Crystal & Space group & System & Theory & Result \\
\hline
L12 CoNi3 & Pm-3m & double counting: fixed, bands: r2scan, kelvin: 600 & r2SCAN+DMFT at 600 K with a fixed double counting & proportion of states on the magnetic ions at the poorer edge of the DMFT band gap, defined as 0 if the gap is absent or set by a broad band 0.00 % \\
orthorhombic YNiO3 perovskite & - & - & r2SCAN+DMFT at 600 K & proportion of states on the magnetic ions at the poorer edge of the DMFT band gap, defined as 0 if the gap is absent or set by a broad band 0.00 % \\
CaNiN & P4_2/mmc, no. 131 & double counting: fixed, bands: pbesol, kelvin: 600 & PBEsol+DMFT at 600 K with no U on the anions and a fixed double counting & proportion of states on the magnetic ions at the poorer edge of the DMFT band gap, defined as 0 if the gap is absent or set by a broad band 0.00 % \\
MnPd4B & Cmmm, no. 65 & double counting: fixed, bands: r2scan, kelvin: 600 & r2SCAN+DMFT at 600 K with a fixed double counting & proportion of states on the magnetic ions at the poorer edge of the DMFT band gap, defined as 0 if the gap is absent or set by a broad band 0.00 %; mean long-time local moment on manganese in dynamical mean-field theory 4.25 Bohr magnetons \\